1. α-cristobalite SiO2(101) with 4.9 single silanols per nm², Hf atom (in C6H21HfN3O4Ta; bonded to 3 N and O) of the adsorbed product of the step Ta-O-H* + Hf(NMe2)4 → Ta-O-Hf(NMe2)3* + HNMe2 (earlier: TaCl5 binds at O-H and loses Cl as HCl, then H2O replaces the grafted group's Cl with OH, releasing HCl (four times)), coverage 0.61 per nm²: r2SCAN ΔSCF on r2SCAN+rVV10 geometries (remark: not checked against measurements; the product may have lower forms; less sure for a transition metal in a compound) ΔBE(Hf 4f7/2) vs. Hf bound to 4 N in Hf(NMe2)4(g) 0.44 eV, initial-state part of the Hf 4f7/2 shift (relative to Hf bonded to 4 N in gaseous Hf(NMe2)4) 0.92 eV, final-state (screening) part of the Hf 4f7/2 shift (relative to Hf bonded to 4 N in gaseous Hf(NMe2)4) -0.48 eV
2. bare m-HfO$_2$(001) surface, surface Hf atom (bonded to 4 O, and to F of the adsorbate; 0.8 Å below the adsorbate-free surface's top heavy atom) beside reacted HF (split into F (on Hf) and H (on O)), areal coverage of 0.95 per square nanometer: HSE06 ΔSCF on r2SCAN+rVV10 geometries (remark: its lab check passed, but had no case like this; the surface is metastable, as it has a lower form; other products may be lower; less sure for a transition metal in a compound) Hf 4f7/2 relative binding energy (substrate line set to zero) 0.01 eV
3. hydroxylated α-Al$_2$O$_3$ (0001) facet with bridge-bonded OH at a surface concentration of 15.3/nm², Hf atom (bonded to 4 Cl, and to 3 O of the surface) of intact adsorbed HfCl4, areal coverage of 0.73 per square nanometer: HSE06 ΔSCF on r2SCAN+rVV10 geometries (remark: not checked against measurements; less sure for a transition metal in a compound) shift in Hf 4f7/2 core ionisation energy relative to hafnium attached to 4 Cl in HfCl$_4$ gas -2.94 eV
4. H/Si(100)-(2×1) (1 ML, one H per dimer atom), Hf atom (in C9H24HfN3; bonded to 3 N, and to Si of the surface) of the adsorbed product of the step Si-H* + Hf(NEtMe)4 → Si-Hf(NEtMe)3* + HNEtMe, areal coverage of 0.85 per square nanometer: PBEsol ΔSCF on r2SCAN+rVV10 geometries (remark: not checked against measurements; the product may have lower forms; less sure for a transition metal in a compound) Hf 4f7/2 binding energy shift relative to Hf bonded to 4 N in gas-phase Hf(NEtMe)4 -0.08 eV
5. beta-Si$_3$N$_4$ (0001) (clean surface), Hf atom (bonded to 9 N of the surface) of the adsorbed product of the step HfCl3* → HfCl2* + Cl* (earlier: HfCl4 dissociates at its bond to Cl), areal coverage of 0.67 per square nanometer: HSE06 ΔSCF on r2SCAN+rVV10 geometries (remark: not checked against measurements; the surface is metastable, as it has a lower form; the product may have lower forms; less sure, as electrons probably drifted into a level that the hole pulls down; less sure for a transition metal in a compound) shift in Hf 4f7/2 core ionisation energy relative to hafnium attached to 4 Cl in HfCl$_4$ gas -2.06 eV
6. bare GaAs(110), Hf atom (bonded to 4 Cl, and to 2 As and Ga of the surface) of intact adsorbed HfCl4, coverage 0.74 per nm²: PBEsol ΔSCF on r2SCAN+rVV10 geometries (remark: not checked against measurements; less sure, as electrons probably drifted into a level that the hole pulls down; less sure for a transition metal in a compound) shift in Hf 4f7/2 core ionisation energy relative to hafnium attached to 4 Cl in HfCl$_4$ gas -2.17 eV